DFT results

Compound, Space group, Case, experimental value, Method, Remark, Result
"substrate-free Hf₀.₅Zr₀.₅O₂ film 8 cation layers thick, cut parallel to the (210) plane of the antipolar Pbca crystal", -, "indexed on a 10.0 × 5.2 × 5.1 Å cell, Hf and Zr in alternate planes, with 3 H2O taken up on each face per 73 Å² cell", -, one-shot HSE06 on r2SCAN+rVV10 orbitals and geometries, the same calculation in r2SCAN+rVV10 missed its lab check, "specific surface energy (mean of both faces, relative to the crystal and free H2O at 0 K) 0.45 J/m2; reaction energy per H₂O taken up by the bare film (negative if exothermic) -1.724 eV"
cobalt, Fm-3m, "(557) slab, unreconstructed, vicinal to (111)", Co (Fm-3m): mean surface energy = 1.95 J/m² (solid at melting point), PBEsol, not checked against measurements, specific surface energy 2.71 J/m2
"free-standing HfO₂ slab (parent phase: monoclinic P21/c, orientation: (010), cation layers: 5)", -, bare, -, PBEsol on r2SCAN+rVV10 geometries, not checked against measurements, specific surface energy (mean of both faces) 1.48 J/m2; total energy relative to the bulk m-phase (P21/c) 487.2 meV per cation; magnitude of the vacuum-level step across the film 0.00 eV